Calculated properties

HSE06 hybrid DFT run on SnZnCu₂Se₄ (space group #121) finished: calculated gap between filled and empty levels = 0.714 eV
HSE06 hybrid DFT run on Ca₃SiO (space group #74), Cr_Ca (10-fold site), 4.17% Cr substitution finished: calculated gap between filled and empty levels = 0.191 eV, net spin moment of the cell = 4 μB, largest spin moment on one atom = 3.381 μB
HSE06 hybrid DFT run on CuSc₃ (space group #62) finished: calculated gap between filled and empty levels = 0.000 eV
WC run on Ga₂InAs₃ (space group #157), Se_As (next to 4 Ga), 1/18 substitution finished: calculated gap between filled and empty levels = 0.000 eV
evGW0@r2SCAN run on MnK₂Cl₄Br₂ (space group #139), Re_Mn, 1/4 substitution finished: calculated gap between filled and empty levels = 2.648 eV
MN15 run on orthorhombic Ba₂SiO₄, vanadium on the Si site, 1/4 substitution finished: calculated gap between filled and empty levels = 4.806 eV, net spin moment of the cell = 1 μB, largest spin moment on one atom = 0.895 μB
HSE06 hybrid DFT run on SnPbSeTe (space group #166), Bi_Te (next to 6 Pb), 1/8 substitution finished: calculated gap between filled and empty levels = 0.000 eV
r2SCAN+SOC run on ordered Ga₀.₈₇₅Al₀.₁₂₅Sb (space group #38), Ge_Ga (site 3 of 4), 1/14 substitution finished: calculated gap between filled and empty levels = 0.000 eV
HSE06 hybrid DFT run on Ga4P3As (space group R3m), Si substituting for Ga (site 6 of 8), 1 in 24 finished: calculated gap between filled and empty levels = 0.000 eV
DFT (PBEsol) run on In₂CuAuTe₄ (space group #121), Hg_Au, 1/5 substitution finished: calculated gap between filled and empty levels = 0.000 eV
HSE06 hybrid DFT run on Sn₆SiO₈ (space group #119), Li_Sn, 1/12 substitution finished: calculated gap between filled and empty levels = 0.000 eV
optB88-vdW run on SnHgCu₂S₄ (space group #121), Pt_Cu, 1/10 substitution finished: calculated gap between filled and empty levels = 0.000 eV
r2SCAN+rVV10 run on SbTe (space group P-3m1), As substituting for Sb (site 1 of 3), 1 in 24 finished: calculated gap between filled and empty levels = 0.054 eV
HSE06 hybrid DFT run on Ti₂ZnMnO₆ (space group #146), neutral Zn_Ti (site 2 of 2), calculated in a cell of 40 atoms finished: calculated gap between filled and empty levels = 1.704 eV, net spin moment of the cell = 18 μB, largest spin moment on one atom = 4.312 μB
HSE06 hybrid DFT run on Al₅InP₅Sb (space group #8), neutral V_P (site 3 of 5), calculated in a cell of 36 atoms (remark: doubtful: the run may have ended in a false, metastable or unconverged electronic or spin state) finished: calculated gap between filled and empty levels = 0.000 eV
DFT-LDA run on ordered Sn₀.₁₂₅Ge₀.₆₂₅Si₀.₂₅ (space group #156), As_Si (site 4 of 4), 1/12 substitution finished: calculated gap between filled and empty levels = 0.000 eV
DFT (PBEsol) run on PtCoF₆ (space group #163), neutral V_Co, calculated in a cell of 48 atoms finished: calculated gap between filled and empty levels = 0.000 eV
OFR2 run on Cd4Hg3Te7 (space group C2) finished: calculated gap between filled and empty levels = 0.135 eV
HSE06 hybrid DFT run on PdPtTe₂Se₂ (space group #14), Cl_Se, 1/8 substitution finished: calculated gap between filled and empty levels = 0.000 eV
DFT (PBEsol) run on Ga3NP2 (space group R3), neutral O interstitial, 24-atom cell finished: calculated gap between filled and empty levels = 0.083 eV
HSE06 hybrid DFT run on ordered In₀.₇₅Ga₀.₂₅As₀.₇₅Sb₀.₂₅ (space group #6), Zn_In (next to 2 As and 2 Sb), 1/12 substitution finished: calculated gap between filled and empty levels = 0.000 eV
HSE06 hybrid DFT run on ZnAg₂GeTe₄ (space group #82), Ga_Ge, 1/4 substitution finished: calculated gap between filled and empty levels = 0.000 eV
DD-RSH-CAM run on RbAg3Te2 (space group P-3m1), neutral H interstitial, 36-atom cell finished: calculated gap between filled and empty levels = 1.615 eV, net spin moment of the cell = 1 μB, largest spin moment on one atom = 0.246 μB
SCAN+rVV10 run on Sb₄Te₃ (space group #166), Ti_Sb (6-fold site), 1/16 substitution finished: calculated gap between filled and empty levels = 0.000 eV
HSE06 hybrid DFT run on RuTiO₃ (space group #11), Pt_Ti, 1/8 substitution finished: calculated gap between filled and empty levels = 1.273 eV, net spin moment of the cell = 2 μB, largest spin moment on one atom = 0.782 μB
DFT-LDA run on BaB6 (space group Pm-3m), La substituting for Ba, 1 in 8 finished: calculated gap between filled and empty levels = 0.000 eV
DFT (PBEsol) run on Sn4Ge9Si3 (space group P1), neutral Ge vacancy (site 3 of 9), 32-atom cell finished: calculated gap between filled and empty levels = 0.000 eV
optPBE-vdW run on Si4CGe3 (space group Pmm2), Sn substituting for C, 1 in 4 finished: calculated gap between filled and empty levels = 0.069 eV
r2SCAN+rVV10 run on stannite ZnCu₂GeSe₄ (space group #121), Mn_Ge, 1/4 substitution (remark: doubtful: the moment doesn't fit the electron count, so bands are partly filled on this k-mesh) finished: calculated gap between filled and empty levels = 0.000 eV
DFT (PBEsol) run on chalcopyrite CdGeAs₂, Cr_Ge, 25% Cr substitution finished: calculated gap between filled and empty levels = 0.000 eV
CAM-B3LYP run on Mg2Ac4Ni2O11N (space group P4/mmm), middle pair (remark: doubtful: the cell's symmetry or starting geometry may have kept it from a lower structure) finished: calculated gap between filled and empty levels = 2.570 eV
DFT (PBEsol) run on AlGa₆As₅Sb₂ (space group #1), Se_Sb (next to 3 Al and 1 Ga), 1/6 substitution finished: calculated gap between filled and empty levels = 0.000 eV